Calculations on Li on In's site in bixbyite In2O3 (Ia-3) (charge -1, spin 1/2, on the In site with 6 O at a mean 2.19 Å, about C1 symmetry, nucleus: In with 6 O at 2.13 to 2.28 Å, 4.77 Å from the atom with the most spin) with PBEsol on HSE06 geometries (remark: this charge is never the stable one; the isotropic part lacks core polarization) yield a Fermi contact hyperfine parameter a of ¹¹⁵In of -54.9 MHz and an axial hyperfine parameter b for indium-115 (with A∥ = a + 2b) of 2.76 MHz.
Calculations on the point defect Cr_Ga in InGaZnO₄ (P2/m) (Ga and Zn ordered in rows, charge 0, spin 3/2, about Cs symmetry, nucleus: In with 6 O at 2.16 to 2.25 Å, 3.67 Å from the atom with the most spin) with HSE06 (remark: the isotropic part lacks core polarization) yield a Fermi contact hyperfine parameter a of ¹¹⁵In of 11.2 MHz and an axial hyperfine parameter b for indium-115 (with A∥ = a + 2b) of 0.78 MHz.